DFT results

Calculations on RuPt6Ni in P4/mmm (on the lattice of RuIr6Ni) with DFT (PBEsol) yield an elastic stiffness coefficient c13 of 303.8 GPa, an elastic stiffness coefficient c33 of 492.7 GPa, an elastic stiffness coefficient c44 of 158.4 GPa, a Poisson's ratio (Voigt–Reuss–Hill average) of 0.344, a longitudinal sound speed in the polycrystalline material of 5.170 km/s and a polycrystalline shear wave velocity of 2.524 km/s. Calculations on orthorhombic CGeSi2 in Pmc2_1 (-0.5% biaxial strain in the (100) plane) with SCAN yield a calculated E_gap of 0.00 eV. Calculations on CrTi2HfC2N2 in Cm (Cm order with 42% unlike pairs) with MS1 yield a net spin moment of 0.28 μ_B/atom. With HSE06 hybrid DFT, we obtain for AlB4P3As2 in R3m (remark: doubtful: it includes the strain energy of another functional's geometry) a heat of formation of -0.24 eV per atom.